At the r2SCAN level, Zr2TaMoC4 (space group C2/m) (-3% biaxial strain in the (100) plane) shows a first-shell C bond distance (max.) of 2.294 Å and an out-of-plane strain ε⊥ for the (100) orientation of 1.911 %.
At the LDA level, CGe3Si2 (space group Imm2, #44) shows a first-shell C bond distance (max.) of 1.874 Å.
At the PBEsol level, BC5Hf3Ta3 (space group Cm, #8) (-0.8% (001) biaxial strain) shows a first-shell C bond distance (max.) of 2.306 Å and an out-of-plane strain ε⊥ for the (001) orientation of 0.475 %.
At the PBEsol level, WVC2 (space group Pmm2) (+3% biaxial strain in the (001) plane) shows a first-shell C bond distance (max.) of 2.200 Å and an out-of-plane strain ε⊥ for the (001) orientation of -2.152 %.
According to PBE, Si8C7Ge (space group Pm) (+2.25% uniaxial strain along [001]) has a first-shell C bond distance (max.) of 2.030 Å and an average transverse strain of -0.420 %.
At the PBE level, zirconium tantalum tungsten carbide (ZrTa2W3C6) (space group Cm, #8) (-1.6% [010] uniaxial strain) shows a first-shell C bond distance (max.) of 2.385 Å and an average transverse strain of 0.502 %.
According to PBE, CN2Zr3 (space group C2/m, #12) (+3% [100] uniaxial strain) has a first-shell C bond distance (max.) of 2.363 Å and an average transverse strain of -0.670 %.
According to r2SCAN+rVV10, C4GeSi3 (space group Pmm2, #25) (at 1 GPa) has a first-shell C bond distance (max.) of 1.687 Å and a relative change in volume ΔV/V0 of -1.719 %.
According to PBEsol, HfZrCN (space group Pm) (-1% uniaxial strain along [010]) has a first-shell C bond distance (max.) of 2.309 Å and an average transverse strain of 0.219 %.
At the PBE level, Nb2CN (space group Imma) (+0.5% uniaxial strain along [100]) shows a first-shell C bond distance (max.) of 2.227 Å and an average transverse strain of -0.140 %.
According to PBE, C2Nb2STa2Te (space group Pmm2, #25) (+3% [010] uniaxial strain) has a first-shell C bond distance (max.) of 2.401 Å and an average transverse strain of -0.939 %.
At the PBE level, zirconium titanium vanadium carbide (Zr2TiVC4) (space group Pmmm, #47) shows a first-shell C bond distance (max.) of 2.290 Å.
According to PBE, BC2P (space group P222_1, #17) (-1.2% [100] uniaxial strain) has a first-shell C bond distance (max.) of 1.836 Å and an average transverse strain of 0.217 %.
According to r2SCAN, CCaO3 (space group Pnma, #62) (+1.6% (001) biaxial strain) has a first-shell C bond distance (max.) of 1.296 Å and an out-of-plane strain ε⊥ for the (001) orientation of -2.511 %.
At the r2SCAN level, CSi (space group Pmma, #51) (at 2 GPa) shows a first-shell C bond distance (max.) of 1.566 Å and a relative change in volume ΔV/V0 of -1.008 %.
At the PBE level, SiCO4 (space group C2221) shows a first-shell C bond distance (max.) of 1.396 Å.